Crystal & Theory & Remark & Point-defect segregation energy from bulk NiSi$_{2}$ (negative if exothermic) [eV] \\
\hline
diffusion of the Ni vacancy along the Σ5 (310)[001] symmetric tilt grain boundary in fluorite NiSi2 & r2SCAN & not checked against measurements & -1.14 \\